## SnV4O12 (space group C2), neutral O vacancy, site 4c at 0.17 0.68 0.46, O-rich
r2SCAN meta-GGA results
E_form: 2.20 eV

## NdRh₂B₂C (space group I4/mmm), neutral neodymium-site vacancy, under neodymium-rich conditions
r2SCAN meta-GGA results
E_form: 6.01 eV

## Ag₂MgSnS₄ (space group I4̄), neutral magnesium-site vacancy, under magnesium-rich conditions
r2SCAN meta-GGA results
E_form: 5.08 eV

## SrNi₂As₂ (space group I4/mmm), neutral arsenic-site vacancy, under arsenic-rich conditions
r2SCAN meta-GGA results
E_form: 2.09 eV

## CaAl₂O₄ (space group P2₁/m), neutral calcium-site vacancy, under calcium-rich conditions
r2SCAN meta-GGA results
E_form: 9.82 eV

## α-ZnP₂O₆, neutral oxygen-site vacancy, Wyckoff position 8f (0.15, 0.26, 0.19), in the O-rich limit
r2SCAN meta-GGA results
E_form: 4.28 eV

## Sm3Ir2Si2 (space group Cmcm), neutral Si vacancy, Si-rich
r2SCAN meta-GGA results
E_form: 3.15 eV

## monoclinic WO₃ (space group P2₁/c), neutral tungsten-site vacancy, 4e site (0.47, 0.53, 0.72), under W-rich conditions
r2SCAN meta-GGA results
E_form: 13.67 eV

## HfMn₂Pt₉ (space group P4/mmm), neutral manganese-site vacancy, under manganese-rich conditions
r2SCAN meta-GGA results
E_form: 2.81 eV

## Zn₈Se₇S (space group F4̄3m), neutral selenium-site vacancy, under Se-rich growth conditions, 4a site at x = 0, y = 0, z = 0
r2SCAN meta-GGA results
E_form: 3.84 eV

## CoNiSi (space group Pnma), neutral nickel-site vacancy, under nickel-rich conditions
r2SCAN meta-GGA results
E_form: 1.36 eV

## GaAlO3 (space group R32), neutral Al vacancy, Al-rich
r2SCAN meta-GGA results
E_form: 13.07 eV